Calculated properties

DFT (r2SCAN) run on Ba3Ta6Si4O26 (P-62m, #189) finished: C11 = 261 GPa, C12 = 90.4 GPa, C13 = 18.5 GPa, C33 = 237 GPa, C44 = 64.8 GPa
r²SCAN+rVV10 and HSE06 run on MnGaAlSe4 (I-4) (remark: signs depend on the cell's orientation) finished: piezoelectric stress constant (e14) = 0.09 C/m2, piezoelectric stress constant (e15) = 0.01 C/m2, piezoelectric stress constant (e31) = -0.01 C/m2, piezoelectric stress constant (e36) = 0.15 C/m2
DFT (r2SCAN) run on Sr3Al3Ge2SbO14 (P321, #150) (remark: signs depend on the cell's orientation) finished: second-order NLO tensor element d11 = -1.14 pm/V
r²SCAN + spin-orbit coupling run on TiO(SO4) (titanyl sulfate) (C2/c, #15), conduction-band electrons finished: thermopower at 900 K for a doping level of 1e+18 cm⁻³ = -821 uV/K, thermopower at 900 K for a doping level of 1e+19 cm⁻³ = -622 uV/K, thermopower at 900 K for a doping level of 1e+20 cm⁻³ = -424 uV/K, thermopower at 900 K for a doping level of 1e+21 cm⁻³ = -224 uV/K